| formula | space group | case | functional | cleavage energy E_cl [J m-2] |
|---|---|---|---|---|
| WSSe | #160 | two-dimensional crystal, 4-layer slab | DFT (LDA) | 0.27 |
| 4Hc-TaSe2 | P63mc | sheet, 4 layers | PBE+D3(BJ) | 0.57 |
| 3R-MoS2 | - | two-dimensional crystal, 1-layer | DFT (LDA) | 0.38 |
| GeSe2 | #164 | two-dimensional crystal, 4-layer slab | optB88-vdW | 0.39 |
| BiSbSeTe2 | #160 | two-dimensional crystal, 2-layer slab | PBE+D3(BJ) | 0.49 |
| α-MgCl2 | R-3m | sheet, 3 layers | PBE+D3 | 0.19 |
| Mo2S3Se | C2/m | sheet, 2 layers | DFT (LDA) | 0.37 |
| 3R-MoSe2 | #160 | two-dimensional crystal, 1-layer | rVV10 | 0.45 |
| Sn2S3Se | #6 | two-dimensional crystal, 1-layer | PET-OMat-S+D3(BJ) (machine-learned potential) | 0.32 |
| MgZnAsCl | #156 | two-dimensional crystal, 1-layer | PBE+D3(BJ) | 0.34 |
| CuCl | P42/ncm | sheet, 4 layers | PBE+D3(BJ) | 0.27 |
| Hg2PBr | #160 | two-dimensional crystal, 2-layer slab | DFT (LDA) | 0.24 |
| VS2 | P-3m1 | sheet, 3 layers | PBE+D3(BJ) | 0.64 |
| MgZnCl4 | #12 | two-dimensional crystal, 1-layer | PBE+D3 | 0.20 |
| Ga2SeS | P-3m1 | sheet, 4 layers | PBE+D3(BJ) | 0.29 |
| δ-GaSe | #186 | two-dimensional crystal, 1-layer | PBE+D3(BJ) | 0.30 |